{"formula": "HfC", "sg": "P63/mmc", "case": "(10-10) surface", "xc": "r2SCAN meta-GGA", "work function φ [eV]": 3.3, "experimental value": "HfC (Fm-3m): work function 3.4 eV"}
{"formula": "Ti6Ru6OsAl", "sg": "C2/m", "xc": "r2SCAN meta-GGA", "mass per unit volume [g cm⁻³]": 9.22, "energy above the lowest-energy combination of other phases [meV/atom]": -3, "E_coh [eV per atom]": 6.40, "electronic density of states at the Fermi level N(E_F) [per eV per atom]": 0.22}
{"formula": "Ba4NiFeMo2O12", "sg": "P4/mmm", "xc": "r2SCAN meta-GGA", "cell volume per atom [Å³/atom]": 13}
{"formula": "CuInHfS4", "sg": "P4_122", "case": "(110) slab, slab: large", "xc": "the study of adsorption in HSE06 (starting from r2SCAN+rVV10's structures)", "CO adsorption energy (HSE06) [eV]": -0.54}